Calculations on monoclinic Ni₈SiAs₂ (C2/m, #12) with r²SCAN yield a main component Vzz of the EFG tensor at Si of 2.86 ×10²¹ V/m², a Si-site field-gradient asymmetry parameter of 0.84, a main component Vzz of the EFG tensor at As of 3.22 ×10²¹ V/m², an As-site field-gradient asymmetry parameter of 0.45, a size of the As NMR quadrupolar coupling CQ of 24.2 MHz and a highest-frequency As NQR line of 12.5 MHz.
With r²SCAN, we obtain for monoclinic SmCH (C2/m, #12) a main component Vzz of the EFG tensor at C of -5.37 ×10²¹ V/m², a C-site field-gradient asymmetry parameter of 0.03, a main component Vzz of the EFG tensor at H of -0.19 ×10²¹ V/m², a H-site field-gradient asymmetry parameter of 0.53, a size of the H NMR quadrupolar coupling CQ of 0.013 MHz and a highest-frequency H NQR line of 0.012 MHz.